Simulation summary

Calculations on the reaction O-H* + Ru(dmbd)(CO)3 → O-Ru(CO)3(dmbd·H)* (Ru(dmbd)(CO)3 = tricarbonyl(2,3-dimethylbutadiene)ruthenium) at a full inhibitor layer of bis(dimethylamino)dimethylsilane (bound by SiMe2(NMe2)2 + H* → SiC4H12N* + C2H7N; 2.1 per nm²) on amorphous SiO2 with 4.1 OH per nm² (1.45 nm² cell) with ωB97M-V//r²SCAN+rVV10 (remark: not checked against measurements; one patch of a glass that a learned potential made; the slab has a lower form) yield an ETS relative to the separated reactants of 1.91 eV, an activation energy from the adsorbed state of 2.72 eV and an E(adsorbed products) − E(separated reactants) of 0.33 eV.

With r²SCAN+rVV10, we obtain for the reaction N-[C2H6ClSi]* + HfCl4 → N-HfCl3* + [C2H6ClSi]Cl at a full inhibitor layer of dichlorodimethylsilane (bound by SiMe2Cl2 + H* → SiC2H6Cl* + HCl; 2.6 per nm²), less one molecule per cell, on amorphous Si3N4, surface groups: 4.3 NH2/nm² + 4.3 NH/nm² (slab cell with a surface area of 1.16 nm²) (remark: not checked against measurements; an unconfirmed saddle; its edge-sharing tetrahedra may be unusually reactive; one patch of a glass that a learned potential made; the slab has a lower form) an ETS relative to the separated reactants of 1.80 eV and an activation energy from the adsorbed state of 3.48 eV.

With r²SCAN+rVV10, we obtain for the reaction HfCp(NMe2)3 → Hf(C5H5)(NMe2)2* + NMe2* (HfCp(NMe2)3 = (cyclopentadienyl)tris(dimethylamido)hafnium) at a full inhibitor layer of pyridine (bound by pyridine → C5H4N* + ½ H2; 4.7 per nm²), less one molecule per cell, on bare W(110) (1.48 nm² cell) (remark: not checked against measurements; a structure isn't fully relaxed; from a constrained structure, not a true saddle; the inhibitors move aside, over an unknown barrier) an ETS relative to the separated reactants of 2.18 eV, an activation energy from the adsorbed state of 3.32 eV and a transition-state destabilization by the inhibitor (positive if raised), inhibited minus uninhibited surface at their respective best sites of 5.15 eV.

Calculations on the reaction benzotriazole → C6H4N3* + H* (by N-H scission) on non-crystalline Al2O3 with 7.2 surface OH groups per square nanometer (slab cell with a surface area of 1.11 nm²) with ωB97M-V//r²SCAN+rVV10 (remark: r2SCAN+rVV10 missed its lab check on barriers; a higher saddle may lie on the way; one patch of a glass that a learned potential made; other bonds change too; the slab has a lower form) yield an ETS relative to the separated reactants of -0.95 eV.